According to DFT (PBEsol), the CoO (101̄0) surface (space group P6₃mc, no. 186) (11.7 Å thin film) (remark: not the ground state; doubtful) has an average nearest-neighbor distance of 1.864 Å, a vertical distance between the film's topmost and bottommost nuclei of 11.03 Å and a minimum interatomic distance of 1.834 Å.

According to HSE06 hybrid DFT, the (100) surface of CdZnS2 (space group Pna21) (10.2 Å film) has an average nearest-neighbor distance of 2.344 Å, a vertical distance between the film's topmost and bottommost nuclei of 8.515 Å and a minimum interatomic distance of 2.217 Å.